| compound | system | method | remark | result |
|---|---|---|---|---|
| H interstitial near the Si(111) interface with SiO₂ | 5.3 Å from interface 2 in a-SiO₂, bonded to 1 O for q = +1 and to 1 Si for q = -1 | HSE06 | one site in one model | net spin moment (charge state +1) 0.00 μB; length of the H atom's shortest bond, to O (charge state +1) 0.977 Å; intrinsic atomic orbital (IAO) charge of the H atom (charge state +1) 0.46 e |
| single gas-phase pair of neutral Mg and Hf atoms | lowest-energy electronic solution found, vs. two non-interacting atoms | scalar-relativistic r2SCAN | not checked against measurements; lacks spin-orbit coupling, which matters here | interaction energy (0.9 Å apart) 159.0 eV; interaction energy (1 Å apart) 106.0 eV; interaction energy (1.1 Å apart) 70.67 eV; interaction energy (1.2 Å apart) 47.42 eV; interaction energy (1.3 Å apart) 32.27 eV; interaction energy (1.4 Å apart) 22.43 eV |
| low-density a-InGaZnO₄ (ρ = 5.24 g/cm³) | Ga atom (bonded to 4 O; 3.91 Å from the defect) at interstitial H (charge -1; as H on metal; nearest metals Zn at 1.6 Å, Zn at 1.8 Å, Zn at 3.3 Å, Ga at 3.4 Å and Ga at 3.7 Å) | r2SCAN | not checked against measurements; a learned potential made the glass; usually not the lowest form at this charge; without the cell's charged background, about 0.2 eV higher per unit of positive charge; with the core hole its sign may differ | initial-state Ga 1s binding-energy shift (relative to its element's mean in the defect-free film) -0.41 eV; initial-state Ga 1s binding-energy shift (relative to the same atom without the defect) -0.05 eV |
| reaction W(CO)₂(PH₃)(g) → W(CO)(PH₃)(g) + CO(g) | - | r2SCAN-D4//ωB97X-D3(BJ) | not checked against measurements | bond dissociation energy at 0 K 3.01 eV |
| Ga-adatom-stabilized clean GaN(000-1)-(2×2) surface | reaction Ga(CH3)3(g) → Ga(CH3)2* + CH3* (dissociative adsorption; Ga(CH3)2 goes to the N rest atom and CH3 to the Ga adatom) at an adatom and the nearest rest atom (bare Ga and bare N), 1.05 nm² simulation cell | RPBE//r2SCAN+rVV10 | r2SCAN+rVV10 missed its lab check on barriers | activation barrier (from the adsorbed state) 0.03 eV; transition-state energy (relative to the separated reactants) -0.55 eV; reverse barrier 1.58 eV |
| polar Pca2₁ Hf₀.₅Zr₀.₅O₂ containing Sr on 3.12% of cation sites together with compensating O-site vacancies on 1.56% of O sites | ε_biax = -3%, (001) film, one Zr₁₆Hf₁₅SrO₆₃ SQS, monodomain, axes: 1 long, 3 along P (P = 0 in fluorite) | PBEsol | not checked against measurements; functionals disagree widely | piezoelectric constant e33 -0.58 C/m² |
| hydroxylated (-111) face of monoclinic-phase ZrO₂ bearing 4.5 bridging OH groups per square nanometer | surface O atom (bonded to O and 3 Zr; 1.1 Å below the adsorbate-free surface's top heavy atom) beside reacted F2 (split into 2 × F (on Zr)), adsorbate coverage of 0.75 per nm² | r2SCAN ΔSCF on r2SCAN+rVV10 geometries | its lab check passed, but had no case like this; other products may be lower; less sure, as electrons probably drifted into a level that the hole pulls down | core-level O 1s binding energy (from the vacuum level of the adsorbate-free surface, calibrated to one measured line) 537.71 eV; core-level O 1s binding-energy shift (relative to the substrate's own line) 3.05 eV; final-state (screening) part of the O 1s shift (relative to the substrate's own line) 0.68 eV |
| gas-phase dissociative electron attachment e⁻ + GeCl3(Me-amd) → GeCl3⁻ + Me-amd | Me-amd: N,N'-dimethylacetamidinato | B2GP-PLYP-D3(BJ)//ωB97X-D3(BJ) | not checked against measurements | thermochemical threshold energy at 0 K -0.26 eV |